DFT results

Formula & Symmetry & Case & Method & Remark & Result \\
\hline
triclinic magnesium titanium nitride Mg$_{4}$TiN$_{4}$ & P-1 & (-221) face, terminated by MgN (out of Mg$_{4}$TiN$_{4}$) over Mg$_{3}$TiN$_{3}$ (out of Mg$_{4}$TiN$_{4}$) and Mg$_{4}$TiN$_{4}$, from the bulk band edges & DFT (r2SCAN) & - & VBM depth below vacuum 4.7 eV \\
Cu3AsS4 & Pmn21 & (110) surface, ending in CuS over CuS and CuS, from the bulk band edges & hybrid DFT (HSE06) & - & E$_{vac}$ − E$_{CBM}$ 4.5 eV \\
rhombohedral CdInAsS & R3m & lithium atom occupying a cadmium lattice site, at the chemical potential limit most favorable to the defect & r²SCAN+rVV10 with HSE06 band edges & - & formation energy with the Fermi level at midgap 0.61 eV \\
Sc3S4 & C2/m & dilute Al solute & DFT (r2SCAN) & it replaces Sc; with a chemical potential of -2.62 eV for the replaced atom & enthalpy of dissolution of the solute from its elemental form 0.41 eV \\
monoclinic strontium platinum germanide Sr$_{2}$PtGe & P2$_{1}$/m & (001) face, terminated by Sr over Ge & DFT (r2SCAN) & - & displacement of surface strontium atoms away from the middle of the slab -0.10 Å \\
BaBiBS4 & C2/m & Ba on Bi's site, in the growth that favours it most & r²SCAN with HSE06 band edges & - & defect formation energy of the +1 charge state for E$_{F}$ at the valence band edge -0.25 eV; defect formation energy of the -1 charge state for E$_{F}$ at the valence band edge 1.61 eV \\
orthorhombic SrCu$_{2}$GeSe$_{4}$ & Ama2 & cobalt atom occupying a copper lattice site & r²SCAN with HSE06 band edges & further charges may be stable & zero-phonon line (ZPL) for electron capture at q = +1 0.95 eV; reorganisation energy λ for electron capture by a centre of charge +1 0.23 eV; mean phonon energy of the q → q − 1 electron-capture transition with q = +1 20 meV; HR factor S, lower limit (e⁻ capture, charge state +1) 11.5; classical nonradiative multiphonon (NMP) barrier for electron capture in charge state +1 0.57 eV; emission peak energy for radiative electron capture in charge state +1 0.72 eV \\
double perovskite Ba$_{2}$MnMoO$_{6}$ & - & (111) face, terminated by a half-occupied layer of Mn over BaO$_{3}$, from the bulk band edges & hybrid DFT (HSE06) & - & VBM depth below vacuum 4.0 eV \\
triclinic BiNiO(AsO$_{4}$) & P-1 & (001) face, terminated by a half-occupied layer of BiO over a half-occupied layer of BiO and O, from the bulk band edges & hybrid DFT (HSE06) & - & VBM depth below vacuum 6.1 eV \\
C6H3Cl2OTl & P21/c & Tl vacancy, in equilibrium with the phases into which the crystal would decompose & r²SCAN+rVV10 with HSE06 band edges & further charges may be stable & formation energy with the Fermi level at midgap -0.66 eV \\
monoclinic bismuth indium tin selenide Bi$_{3}$InSn$_{2}$Se$_{8}$ & C2/m & tin vacancy, at the chemical potential limit most favorable to the defect & r²SCAN+rVV10 with HSE06 band edges & further charges may be stable & defect formation energy of the +2 charge state for E$_{F}$ at the valence band edge 1.23 eV; defect formation energy of the +1 charge state for E$_{F}$ at the valence band edge 1.84 eV; defect formation energy of the 0 charge state for E$_{F}$ at the valence band edge 1.74 eV; defect formation energy of the -1 charge state for E$_{F}$ at the valence band edge 1.91 eV; defect formation energy of the -2 charge state for E$_{F}$ at the valence band edge 2.04 eV \\
orthorhombic strontium iron oxide Sr$_{3}$Fe$_{2}$O$_{5}$ & Immm & (011) face, terminated by a half-occupied layer of Sr over O, Sr and O & r²SCAN+U & - & azimuthally averaged tensile surface stress 1.0 N/m \\
rhombohedral potassium beryllium phosphide K$_{4}$BeP$_{2}$ & R-3m & beryllium vacancy & r²SCAN+rVV10 with HSE06 band edges & - & number of unpaired electrons per defect of charge +2 2; number of unpaired electrons per defect of charge +1 1; number of unpaired electrons per defect of charge 0 0.00 \\
triclinic C$_{20}$H$_{24}$CuN$_{18}$O$_{8}$ & P-1 & neutral oxygen vacancy, Wyckoff 2i, x = 0.23, y = 0.55, z = 0.92, oxygen-rich growth & r²SCAN+rVV10 & - & defect formation enthalpy ΔH$_{f}$ 1.5 eV \\
tetragonal ordered Zr$_{0.75}$Ti$_{0.25}$O$_{2}$ & I-42m & (001) face, terminated by 2 O over ZrTi, from the bulk band edges & hybrid DFT (HSE06) & - & VBM depth below vacuum 8.7 eV \\
monoclinic HfO2 & P21/c & Sn on Hf's site next to Ta on Hf's site & PBE0 & some electrons of Sn_Hf–Ta_Hf(-2) may be the host's own & pairing energy (positive means attraction) for (Sn$_{Hf}$-Ta$_{Hf}$) (q = -2) formed from Sn$_{Hf}$ (q = -2) + Ta$_{Hf}$ (q = 0) 0.17 eV \\